Computed values

Within RPBE, the (10-10) surface of Pb3S2Se in P-3m1 (14.6 Å film) (remark: doubtful: it includes the strain energy of another functional's geometry) is found to have a surface energy per unit area of 0.25 J/m2.

A freestanding sheet of SSeSn in P3m1 (5 layers) was studied in LDA (remark: doubtful), where its electron affinity (EA) equals 5.86 eV.

Within LAK, AlAs3GaIn3N2 in Cm (remark: doubtful: it includes the strain energy of another functional's geometry) is found to have a formation energy from the elements of -0.31 eV atom⁻¹.

O5PTa in P4/nmm was studied in WC, where its effective mass of electrons equals 0.86 m_0.

A substitutional Zr impurity at the Nb site (Zr(Nb)) in cubic pyrochlore Ca2Nb2O7 (1 in 8) was studied in PBEsol, where its a equals 10.43 Å, its average distance from the dopant site to its 6 nearest neighbors equals 2.069 Å and its change in average atomic volume equals 0.605 %.

Within PBE, the (010) face of FeB-type GeZr (7.9 Å film) is found to have an average DOS within approximately ±0.2 eV of the Fermi level of 0.528 states/eV per atom.

Within optB88-vdW, C substituting for N (next to 6 Hf) in Hf3ZrN4 in Pm-3m (6.25% C) is found to have an average DOS within approximately ±0.4 eV of the Fermi level of 0.297 states/eV per atom.

Within PBE, Al4C5HfZr in R3m is found to have an a of 3.341 Å and a c-axis lattice parameter of 41.06 Å.

The (110) face of CoHfIrSi2 in Cmme (4.8 Å film) was studied in PBEsol, where its surface energy per unit area equals 2.19 J/m2.

Within r²SCAN, neutral F in an interstitial position (F(i)) in BN in P-6m2 (36-atom cell) is found to have a total magnetization of the cell of 1 μB and a maximum local spin moment of 0.085 μB.

A freestanding sheet of 3R-NbS2 (3 layers) was studied in r2SCAN+rVV10, where its work function Φ equals 6.28 eV.

Within PBE+D4, the (010) face of AsIn3Sb2 in Imm2 (13.5 Å film) is found to have an electron affinity (EA) of 4.19 eV.

Within r²SCAN, Sr substituting for La in LaPd2Ge2 in I4/mmm (1 in 5) is found to have an energy of substitution of 0.87 eV.

Within PBE, the (110) face of CaO6V2 in C2/m (13.8 Å film) is found to have an average nearest-neighbour interatomic distance of 1.770 Å, a film thickness (nucleus to nucleus) of 12.92 Å and a shortest interatomic contact of 1.636 Å.

Within PBE, the (100) face of Al2Y3 in P42/mnm (4.1 Å film) is found to have a work function Φ of 3.19 eV.

Within vdW-DF-C09, a freestanding sheet of BiSb2ScSe3Te3 in Pm (1 layer) (remark: doubtful) is found to have an ionization potential (IP) of 5.59 eV.